Sn_V in C3TaVW [P3m1] (1 in every 4 substituted) was studied in PET-OMat-S (machine-learned potential), where its substitution energy equals 5.45 eV.